Calculated properties

Calculations on Ni12AlAgCu2 in P-1 (+3% biaxial strain in the (010) plane) with HSE12 yield a magnetization M of 0.68 μ_B/atom.

With PBEsol, we obtain for GeIn2MgO8Tl2 in No. 8 a V/N of 14.4 Å3/atom.

With vdW-DF2, we obtain for Bi2FeAlO6 in P4/mmm a magnetization M of 0.43 μ_B/atom.

Calculations on La2NiSe4 in No. 69 with PBEsol yield an enthalpy of formation of -1.43 eV per atom.

With r2SCAN, we obtain for Cu5Ni4 in No. 139 a speed of sound (shear waves, polycrystal) of 2.772 km s⁻¹ and a θ_D from elastic constants of 416.2 K.

With PET-OMAD-S (machine-learned potential), we obtain for Ir4Rh4Zn4Al3Ga in P-42m an enthalpy of formation of -0.64 eV per atom.

With PBEsol, we obtain for Ca3SnF2 in Cmcm (at 2 GPa) a theoretical minimum vertical band gap of 1.071 eV.

With r2SCAN-L, we obtain for Pt3V in No. 221 ((001) biaxial strain, ε = +1%) (remark: doubtful) an average v_F of 2.496 10⁵ m/s.

Calculations on AlRuSe6Sr2 in No. 225 with MS2 yield an electronic density of states near the Fermi level (within about 0.2 eV) of 0.601 states/eV per atom, a near-E_F spin polarization of -20.98 % and a maximum local spin moment of 1.045 μB.

Calculations on AgLi2PSe4 in I-42m with vdW-DF3-opt1 yield a V/N of 22.7 Å3/atom.

With optB88-vdW, we obtain for CuPdTi4 in No. 123 an electronic density of states near the Fermi level (within about 0.2 eV) of 0.548 states/eV per atom.

Calculations on RuIrNi2Al4 in Pmm2 with PBEsol yield an enthalpy of formation of -0.75 eV per atom.